Q: What does LAK give for Ca1 Ge1 H1 In1 (space group P3m1, no. 156)?
A: The calculated smallest direct gap is 1.478 eV.

Q: What does DFT-PBEsol give for O1 Sc2 (space group P6$_{3}$mc, no. 186)?
A: The volume is 15.2 Å³/atom.

Q: What does SevenNet-0 (machine-learned potential) give for Cu1 Hf4 Ni1 (space group P4/mmm, no. 123)?
A: The bulk modulus is 121 GPa.

Q: What does hybrid DFT (HSE06) give for Cu3 Sb1 (space group I4/mmm, no. 139) (lattice parameters set to Ni$_{3}$Sb values)?
A: The calculated band gap is 0.00 eV.

Q: What does DFT (r2SCAN) give for Cl6 Sb1 Tl1 (space group C2/m, no. 12)?
A: The bulk modulus is 9 GPa.

Q: What does DFT-PBEsol give for chalcopyrite CuAlSe$_{2}$ (space group I$\bar{4}$2d, no. 122) (+2% biaxial strain parallel to (100), zero out-of-plane strain)?
A: The energy relative to the unstrained cell is 8.118 meV/atom and the mean in-plane stress, positive in tension is 2.925 GPa.

Q: What does DFT (r2SCAN) give for Ni2In-type MnCoGe (uniaxially strained by -3% along [11$\bar{2}$0])?
A: The volume is 12.6 Å³/atom.

Task: estimate the vdW-DF2 result for Nb2Co2GaSb (space group I-42d).
Answer: volume 17.9 Å³/atom

Q: What does DFT (r2SCAN) give for ordered W$_{0.5}$Mo$_{2.5}$Nb (space group I4/mmm, no. 139)?
A: The calculated band gap is 0.00 eV.

Q: What does DFT (r2SCAN) give for B1 Ba2 Br1 O3 (space group P$\bar{3}$m1, no. 164)?
A: The energy of formation is -2.99 eV/atom.

Task: estimate the optB88-vdW result for Ge1 Sc2 Te4 (space group R3m, no. 160).
Answer: density of states within about 0.2 eV of the Fermi level 0.185 states/eV per atom

Q: What does DFT-PBEsol give for MgCd5Se4Te2 (space group P31m)?
A: The elastic constant C13 is 33.02 GPa, the elastic constant C33 is 75.73 GPa, the elastic constant C44 is 12.06 GPa, the Poisson's ratio (Hill average) is 0.362, the longitudinal speed of sound in a polycrystal is 3.485 km/s and the transverse speed of sound in a polycrystal is 1.622 km/s.

Q: What does DFT (r2SCAN) give for Bi2 O6 Pd1 Sr1 (space group R3, no. 146)?
A: The volume is 15.0 Å³/atom.

Task: estimate the SevenNet-0+D3(BJ) (machine-learned potential) result for S1 Se1 Te1 Zn3 (space group Cc, no. 9).
Answer: transverse speed of sound in a polycrystal 1.791 km/s and elastic Debye temperature 210.6 K

Q: What does DFT (LDA) give for In3GaAlN5 (space group R3m) (+3% biaxial strain in the (10-10) plane, other dimensions held) (remark: doubtful: the gap is so narrow that the bands may be crossed or inverted)?
A: The calculated smallest direct gap is 0.055 eV.

Task: estimate the r2SCAN+SOC result for As1 In4 N3 (space group Pm, no. 6) (lattice parameters set to In$_{4}$N$_{3}$P values).
Answer: density of states within about 0.2 eV of the Fermi level 0.075 states/eV per atom